rev-vdW-DF2 predicts that Al(CH3CH(CH2)CH3)3 adsorbed on Al-terminated θ-CuAl2(001) precovered with 1.1 iPr-amd per nm² (1.83 nm² cell, iPr-amd: N,N'-diisopropylacetamidinate) (remark: an adsorbed state may be short-lived) has a longest Al–C bond in the adsorbed species of 2.01 Å and a length of the longest C-C bond within the adsorbed species of 1.55 Å. rev-vdW-DF2 gives Al(CH3)2Cl adsorbed on Al-terminated RuAl(100) precovered with 3.1 (Cp) per nm² (cell cross-section 1.61 nm^2) a longest Al–C bond in the adsorbed species of 1.97 Å and a d_Al–Cl of the adsorbed species of 2.19 Å.